Computed values

Crystal, Space group, Functional, Result
Th₃TlN, Pm3̄m, PBEsol, phonon-limited resistivity at 300 K 24.0 μΩ cm
NaYHgS₃, P2₁/m, "r2SCAN, of the electrons alone, at long wavelengths", birefringence 0.420; refractive index 2.336
CsAgTe, P4/nmm, DD-r2SCANH with spin-orbit coupling, calculated band gap 1.95 eV
NaTaWB6, Pbam, r²SCAN, volume 9.7 Å³/atom
NaW₂O₆, I4/mmm, r²SCAN, formation energy -2.34 eV/atom
YAgSe2, P212121, "r2SCAN, averaged at 300 K", mean hole mass 0.61 mₑ
rock-salt ScSe, Fm-3m, linear response in PBEsol, electron-phonon coupling λ 0.96
Ca₄HF₇, Pm, r²SCAN, net magnetic moment 0.00 μB/atom
indium fluoride, Pm3̄m, r²SCAN, static dielectric constant 5.4
CoScTe, F-43m, r2SCAN+rVV10, mean electron effective mass 1.05 m_e
BaPd₂H₄, I4/mmm, PBEsol, formation energy -0.30 eV/atom
Cs₂InCrBr₆, Fm3̄m, r²SCAN, net magnetic moment 0.00 μB/atom
Cs₂ZnTiSe₄, C222, r2SCAN+rVV10, net magnetic moment 0.00 μB/atom
Rb2BaS2, P-3m1, r²SCAN, formation energy -1.62 eV/atom
Na₂SnOTe, Immm, r²SCAN, volume 25.1 Å³/atom
NaCaBO3, P63/m, "r2SCAN, of the electrons alone, at long wavelengths", refractive index 1.626; birefringence 0.033